Crystal, Symmetry, System, Method, Computed smallest valence-to-conduction band gap at the same k-point [eV]
BSi2As, "I-42d, #122", on the lattice of BSi2P, DFT-r2SCAN, 0.153